HISS gives the NiPt5(10-10) surface [P-62m] (8.1 Å film) a calculated band gap Eg of 0.00 eV.